{"formula": "SiO2/Si(001) stack", "case": "Si atom (bonded to 3 O at 1.63 to 1.66 Å and 1 Si at 2.42 Å; 1.4 Å from the defect's centre; 2.5 Å into the amorphous SiO2 from the interface) at an O vacancy (charge 0; 3.1 Å into the amorphous SiO2 from the interface) in a stack", "xc": "PBEsol ΔSCF on HSE06 geometries", "remark": "atoms' shifts narrowly missed their lab check; one small model of the interface; the frozen core made Si's shifts 12% too large in test molecules", "Si 2p binding energy shift with respect to the same atom without the defect [eV]": -0.58, "Si 2p binding-energy shift excluding final-state screening, vs. the same atom with no defect [eV]": -0.16, "contribution of final-state screening to the silicon 2p XPS shift compared with the same atom without the defect [eV]": -0.42}